Relaxed structures from a DFT study of the ligand transfer F* + SiCl4 → Cl* + SiFCl3, which hands Cl to a top La atom (originally bonded to 9 F) on LaF3(0001)

They can include metastable forms and reference structures, such as a clean host or a free molecule. Learned potentials proposed many of the starting structures, and made any amorphous part.

A slab (Cl4F81La27Si), relaxed in r2SCAN+rVV10 with the first 24 atoms held:
113
Lattice="12.3864 0 0 6.1932 10.727 0 0 0 27.5" pbc="T T F"
F 9.851 0.834 6.003
F 6.738 0.966 6.004
F 1.99 1.778 6.003
F 3.66 4.408 6.004
F 12.938 4.535 6
F 8.18 5.353 6.004
F 9.845 7.982 6
F 6.738 8.114 6.003
F 14.376 8.937 6
F 10.323 3.577 6.57
F 16.513 7.152 6.57
F 10.322 10.725 6.57
F 0 0 7.025
F 6.193 3.575 7.03
F 12.386 7.151 7.018
La 8.314 2.275 7.205
La 4.007 2.389 7.205
La 12.455 2.486 7.204
La 14.505 5.848 7.205
La 10.198 5.968 7.205
La 6.259 6.062 7.205
La 8.312 9.424 7.204
La 16.392 9.543 7.204
La 12.455 9.638 7.205
F 2.061 3.571 8.014
F 8.255 7.158 8.014
F 14.456 10.724 8.01
F 2.28 0.896 8.41
F 5.843 1.162 8.423
F 10.464 1.522 8.41
F 8.46 4.475 8.41
F 12.022 4.72 8.415
F 4.279 5.087 8.401
F 14.665 8.058 8.405
F 5.838 8.309 8.414
F 10.466 8.672 8.415
F 8.13 2.127 9.617
F 12.65 2.333 9.609
F 3.977 2.619 9.61
F 14.302 5.715 9.581
F 6.473 5.968 9.607
F 10.168 6.205 9.597
F 8.094 9.322 9.632
F 12.683 9.544 9.604
F 16.405 9.791 9.617
F 4.149 -0.001 10.371
F 10.311 3.584 10.39
F 4.123 7.14 10.358
La 2.121 1.199 10.839
La 10.292 1.231 10.843
F 6.187 3.573 10.817
La 12.381 4.729 10.837
La 4.084 4.782 10.816
La 8.288 4.79 10.833
F 12.382 7.158 10.83
La 6.172 8.287 10.841
La 10.285 8.367 10.84
La 14.489 8.359 10.819
La 6.203 1.149 10.867
F 6.198 10.716 10.998
F 14.431 3.56 11.23
F 8.249 7.175 11.265
F 14.471 10.715 11.303
F 10.453 5.733 12.047
F 14.581 6.178 12.013
F 4.263 2.095 12.094
F 12.084 2.47 12.067
F 8.377 2.613 12.089
F 5.893 5.964 12.075
F 16.599 9.207 12.072
F 12.098 9.555 12.06
F 8.534 9.795 12.115
F 3.737 4.427 13.172
F 8.148 5.232 13.197
F 10.237 0.891 13.266
F 6.588 1.058 13.301
F 1.881 1.506 13.276
F 12.657 4.807 13.285
F 10.226 8.084 13.298
F 6.548 8.37 13.285
F 14.249 8.49 13.261
F 10.245 3.564 13.678
F 4.178 7.086 13.682
F 4.206 0.095 13.838
F 6.164 3.592 14.303
La 14.557 5.989 14.415
La 8.325 2.322 14.512
La 3.982 2.413 14.516
La 12.236 2.459 14.469
La 10.259 5.833 14.455
La 6.222 6.039 14.49
La 16.541 9.361 14.464
La 8.432 9.605 14.508
La 12.347 9.555 14.455
F 12.378 7.119 14.774
F 6.209 10.709 14.766
F 14.541 10.597 14.965
F 14.325 3.618 15.08
F 8.307 7.212 15.104
F 4.217 5.144 15.527
F 8.523 4.471 15.588
F 2.51 0.9 15.705
F 10.334 1.772 15.706
F 11.701 4.461 15.707
F 14.993 7.941 15.679
F 5.655 8.023 15.723
F 10.423 8.979 15.717
Cl 6.026 1.203 16.293
F 3.802 3.189 17.235
Cl 6.218 4.848 17.759
Si 4.323 4.303 18.237
Cl 15.418 5.847 18.247
Cl 4.364 3.441 20.056
